* a single Sb adatom on bare cubic TaN(100), distorted, unreacted with the surface: RPBE (remark: the same calculation in r2SCAN+rVV10 missed its lab check; a soft, vacancy-free slab, unlike the real crystal) adatom binding energy E_b, free-atom reference (positive = bound) 2.20 eV
* lone Cu ad-atom directly on NiAl(110), with no layer in between, unreacted with the surface: r²SCAN+rVV10 (remark: this method missed its lab check) adatom binding energy E_b, free-atom reference (positive = bound) 3.46 eV
* individual cobalt atom on otherwise adsorbate-free silicon (100) with rows of buckled dimers forming a p(2×2) structure, unreacted with the surface: r²SCAN+rVV10 (remark: this method missed its lab check; an atom lies within the surface) adatom binding energy E_b, free-atom reference (positive = bound) 3.85 eV
* a single Au adatom on bare tetragonal W2N(001), of the β-Mo2N type, unreacted with the surface: r²SCAN+rVV10 (remark: this method missed its lab check; the slab's magnetism may be an artefact; the surface is metastable, as it has a lower form) adatom binding energy E_b, free-atom reference (positive = bound) 4.22 eV